a-GaZnO (Ga:Zn = 1:2), O vacancy holding one H (charge 0; as H on metal; the missing O was bonded to 1 Ga and 3 Zn; nearest metals Zn at 1.7 Å, Zn at 2.0 Å, Zn at 2.1 Å, Ga at 2.2 Å and Zn at 3.3 Å)
functional: LAK on r²SCAN geometries
remark: not checked against measurements; a learned potential made the glass; this form is never the stable one in HSE06
second-moment width √M2 of the full In, Ga and H ESR hyperfine envelope: 23.4 mT
residual In, Ga and H hyperfine-induced ESR width without the dominant nucleus (SD of the full spectrum about its centre): 2.4 mT
PR_spin (fraction of cell, ≈160 atoms): 0.073

amorphous In-Ga-Zn-O (In:Ga:Zn = 1:4:1), O vacancy (charge +1; the missing O was bonded to 2 Ga and 1 Zn; nearest metals Ga at 1.7 Å, Ga at 2.5 Å, Zn at 2.6 Å, Ga at 2.9 Å and Ga at 3.5 Å)
functional: DFT-r2SCAN
remark: not checked against measurements; a learned potential made the glass; it may ionize in a larger cell; this form is never the stable one in HSE06
second-moment width √M2 of the full In, Ga and H ESR hyperfine envelope: 135.4 mT
residual In, Ga and H hyperfine-induced ESR width without the dominant nucleus (SD of the full spectrum about its centre): 19.4 mT
PR_spin (fraction of cell, ≈170 atoms): 0.027